Computed values

crystal  space group  functional  remark  result
In3GaAsN2Sb  Cm  HSE06  doubtful: it includes the strain energy of another functional's geometry  mixing enthalpy with respect to Cm In3GaAs3Sb and Cm In3GaN3Sb 2.969 meV/atom
ScMn5  F-43m  PET-OMat-S (machine-learned potential)  not the ground state  bulk modulus B0 134 GPa